First-principles data

Within PBEsol on HSE06 geometries, $\mathrm{S_{N}}$ in beta-Si$_{3}$N$_{4}$ [P6$_{3}$/m, No. 176] (charge -2, spin 1/2, on the N site with 3 Si at a mean 1.74 Å, about C1 symmetry, nucleus: Si with 4 N at 1.71 to 1.75 Å, 3.04 Å from the atom with the most spin) (remark: this charge is never the stable one; the isotropic part lacks core polarization) is found to have a ²⁹Si isotropic hyperfine coupling constant of -65.9 MHz and a ²⁹Si anisotropic hyperfine parameter b (with A∥ = a + 2b) of -2.96 MHz.

$\mathrm{B_{C}}$-$\mathrm{B_{Si}}$ in 4H-SiC (4H polytype, charge -1, spin 1/2, on the hexagonal site of Si and the quasi-cubic site of C, about Cs symmetry, nucleus: Si with 4 C at 1.89 to 1.92 Å, 3.05 Å from the atom with the most spin) was studied in PBEsol on HSE06 geometries (remark: the isotropic part lacks core polarization), where its ²⁹Si isotropic hyperfine coupling constant equals -10.7 MHz and its ²⁹Si anisotropic hyperfine parameter b (with A∥ = a + 2b) equals -2.63 MHz.

Within DD-PBE0 on HSE06 geometries, $\mathrm{Pt_{Si}}$-$\mathrm{O_{i}}$ in diamond cubic Si (charge +1, spin 1/2, about Cs symmetry, nucleus: Si with 4 Si at 2.35 to 2.37 Å, 6.03 Å from the atom with the most spin, mean of 2 alike) (remark: probably depends on the cell's size; the isotropic part lacks core polarization) is found to have a ²⁹Si isotropic hyperfine coupling constant of -6.92 MHz and a ²⁹Si anisotropic hyperfine parameter b (with A∥ = a + 2b) of -2.68 MHz.

$\mathrm{Al_{Si}}$-$\mathrm{V_{O}}$ in Si$_{2}$N$_{2}$O [Cmc2$_{1}$, No. 36] (charge 0, spin 1/2, about C1 symmetry, nucleus: Si with 1 O at 1.62 Å and 3 N at 1.72 to 1.74 Å, 3.02 Å from the atom with the most spin) was studied in PBEsol on HSE06 geometries (remark: this charge is never the stable one; the isotropic part lacks core polarization), where its ²⁹Si isotropic hyperfine coupling constant equals -12.3 MHz and its ²⁹Si anisotropic hyperfine parameter b (with A∥ = a + 2b) equals -1.30 MHz.

$\mathrm{Sc_{Si}}$ in low quartz (SiO$_{2}$) (charge 0, spin 1/2, about C1 symmetry, nucleus: Si with 4 O at 1.60 to 1.63 Å, 3.47 Å from the atom with the most spin) was studied in DD-PBE0 on HSE06 geometries (remark: HSE06, which gave the structure, may spread the hole too far; the isotropic part lacks core polarization), where its ²⁹Si isotropic hyperfine coupling constant equals 2.56 MHz and its ²⁹Si anisotropic hyperfine parameter b (with A∥ = a + 2b) equals -0.41 MHz.

$\mathrm{V_{Si}}$ in zinc-blende SiGe (an ordered alloy, charge -1, spin 3/2, about Td symmetry, nucleus: Si with 4 Ge at 2.40 to 2.42 Å, 2.42 Å from the atom with the most spin, mean of 12 alike) was studied in HSE06 (remark: the isotropic part lacks core polarization), where its ²⁹Si isotropic hyperfine coupling constant equals -7.55 MHz and its ²⁹Si anisotropic hyperfine parameter b (with A∥ = a + 2b) equals -1.92 MHz.